DFT results

Within PBEsol ΔSCF on r²SCAN+rVV10 geometries, a surface Al atom (bonded to 3 N, and to Cl of the adsorbate; level with the adsorbate-free surface's top heavy atom; Al-N 1.79 to 1.90 Å, Al-adsorbate Cl 2.32 Å; one of 2 alike) beside intact adsorbed TiCl4 on bare, unpassivated (10-10) AlN (coverage 1.08 per nm²) (remark: its lab check passed, but had no case like this; partly dissociated, with a bond stretched by over 18%) is found to have a binding energy offset of the aluminum 2p3/2 photoemission peak from the substrate's own peak of 0.43 eV.
A surface Al atom (bonded to 5 O; 1.4 Å below the adsorbate-free surface's top heavy atom) beside the adsorbed product of the step OH* + EtSH → SEt* + H2O on hydroxylated α-Al2O3(0001) (15.3 bridging OH/nm²) (coverage 0.73 per nm²) was studied in r²SCAN ΔSCF on r²SCAN+rVV10 geometries (remark: its lab check passed, but had no case like this; the product may have lower forms), where its binding energy offset of the aluminum 2p3/2 photoemission peak from the substrate's own peak equals 0.42 eV, its Al 2p3/2 core-level shift excluding final-state screening, relative to the same line of the substrate equals 0.32 eV and its ΔBE_final(Al 2p3/2) vs. substrate peak equals 0.10 eV.
An Al atom (bonded to 3 C, and to 2 Ni and Al of the surface) of intact adsorbed AlMe3 on bare, unpassivated (110) NiAl (coverage 1.08 per nm²) was studied in RPBE ΔSCF on r²SCAN+rVV10 geometries (remark: not checked against measurements), where its core-level Al 2p3/2 binding-energy shift (relative to Al bonded to 3 C in gaseous AlMe3, after adding the adsorbate-free surface's work function) equals -2.25 eV.
A surface Al atom (bonded to 6 Ru and 4 Al, and to C of the adsorbate; level with the adsorbate-free surface's top heavy atom) beside reacted Pt(MeCp)Me3 (split into C8H12Pt (on Al and Ru), CH3 (on Al and Ru) and H (on Ru)) on bare, unpassivated (110) RuAl (coverage 1.00 per nm²) was studied in r²SCAN ΔSCF on r²SCAN+rVV10 geometries (remark: its lab check passed, but had no case like this; other products may be lower), where its binding energy offset of the aluminum 2p3/2 photoemission peak from the substrate's own peak equals 0.60 eV, its Al 2p3/2 core-level shift excluding final-state screening, relative to the same line of the substrate equals 0.69 eV and its ΔBE_final(Al 2p3/2) vs. substrate peak equals -0.09 eV.
An Al atom (bonded to 3 H and N, and to O of the surface) of intact adsorbed AlH3(NEtMe2) on α-cristobalite SiO2(101) slab with single (Q3) silanols at a coverage of 4.9 nm⁻² (coverage 0.61 per nm²) was studied in HSE06 ΔSCF on r²SCAN+rVV10 geometries (remark: not checked against measurements), where its core-level Al 2p3/2 binding-energy shift (relative to Al bonded to 3 H and N in gaseous AlH3(NEtMe2)) equals 0.15 eV.